Simulation summary

We ran r2SCAN+rVV10 on orthorhombic Cu<sub>2</sub>CdSiTe<sub>2</sub>Se<sub>2</sub>(100) surface in Fmm2, No. 42 and found that its E<sub>surf</sub> is 0.64 J/m^2.